{"formula": "a-InGaZnO₄ (cooling rate 270 K/ps)", "case": "In atom (bonded to 6 O; 2.57 Å from the defect) at an O vacancy holding one H (charge -1; as H on metal; the missing O was bonded to 2 In and 1 Ga; nearest metals Zn at 1.7 Å, In at 2.0 Å, In at 2.5 Å, Zn at 3.0 Å and Ga at 3.5 Å)", "xc": "HSE06 on r2SCAN geometries", "remark": "such values missed their lab check, which had only other elements; a learned potential made the glass; it may ionize in a larger cell; metals trap two of the electrons, and in HSE06 such forms are almost never as stable as charge +1; the sign means little, as η is near 1", "indium-115 quadrupolar coupling C_Q [MHz]": -324}